DFT results

| Crystal | Symmetry | Method | Remark | Result |
|---|---|---|---|---|
| Al₄CaO₇ | Pmn2₁ | r2SCAN | signs depend on the cell's orientation | ionic Pockels coefficient r33 3.82 pm/V; ionic Pockels coefficient r51 1.24 pm/V; ionic Pockels coefficient r23 0.91 pm/V; ionic Pockels coefficient r13 0.63 pm/V; ionic Pockels coefficient r42 -0.01 pm/V |
| B₂BiMnO₆ | P1̄ | r²SCAN+U | without LO-TO splitting | top zone-centre optical mode 1299 cm-1 |